First-principles data

r²SCAN+rVV10 run on SrN2O6 (110) [Pa-3]/AgAlTe2 (110) [I-42d] stack finished: work of separation = 0.336 J/m², shortest distance across = 1.89 Å, interface dipole = -0.806 eV
r²SCAN+rVV10 run on Al (100) [Fm-3m]/Mo3Al2C (100) [P4132] stack, fit 4 finished: work of separation = 3.64 J/m², shortest distance across = 1.95 Å, contact potential = 0.0584 eV
r²SCAN+rVV10 run on WB2 (0001) [P63/mmc]/LuNbO4 (110) [C2/c] stack (remark: this method failed a lab check: work of separation) finished: work of separation = 1.35 J/m²
r²SCAN+rVV10 run on AgTaF6 (001) [P42/mcm]/BN (100) [F-43m] stack finished: work of separation = 0.722 J/m², shortest distance across = 1.52 Å, interface dipole = -0.725 eV
DFT (r2SCAN) run on tetragonal SrCd4Sn2 [No. 136] finished: magnetic moment = 0.0 μB per atom
r²SCAN+rVV10 run on ZrSiS (001) [P4/nmm]/CaCN2 (01-12) [R-3m] stack (remark: this method failed a lab check: work of separation) finished: work of separation = 0.708 J/m²
r²SCAN with HSE06 band edges run on Er3Si5 on InAlP2(001) (remark: this method failed a lab check: a barrier's change between two contacts on one III–V crystal; this method failed a lab check: a barrier's change between two nitrides or other such compounds on Si or Ge; 4f levels left out) finished: electron barrier = 1.26 eV, hole barrier = 0.971 eV
DFT (r2SCAN) run on CaLa5Se8 [I-4] finished: density = 6.05 g/cm³, energy above competing phases = 18 meV/atom, cohesive energy = 5.31 eV/atom, states at Fermi level = 0.58 per eV per atom